First-principles data

With DFT (r2SCAN), we obtain for TiCoNiRh in #47 a bulk modulus of 204 GPa. Calculations on Rb4Nb2Si8O23 in P-1 with DFT (r2SCAN) yield a bulk modulus of 46 GPa. Calculations on SrGe₂S₅ in #227 with r2SCAN+rVV10 yield a bulk modulus of 38 GPa. Calculations on Y2MgAu4In in P4/mmm with DFT (r2SCAN) yield a bulk modulus of 96 GPa. With DFT (r2SCAN), we obtain for Hf2Pt2InSb in I-42d a bulk modulus of 149 GPa. With r2SCAN+rVV10, we obtain for Y3In3HfSe8 in R-3m a bulk modulus of 37 GPa. With DFT (r2SCAN), we obtain for Sc5PdAl4 in P4/mmm a bulk modulus of 88 GPa. With DFT (r2SCAN), we obtain for Ba₂Ga₃Sn in #69 a bulk modulus of 42 GPa. With DFT (r2SCAN), we obtain for Sr4Al3Ge in Pmm2 a bulk modulus of 32 GPa. Calculations on Ba₂Zn₃ in #71 with DFT (r2SCAN) yield a bulk modulus of 27 GPa. Calculations on La₅Se₆ in #12 with r2SCAN+rVV10 yield a bulk modulus of 58 GPa. With DFT (r2SCAN), we obtain for Ti8FeRh3 in P4/mmm a bulk modulus of 141 GPa.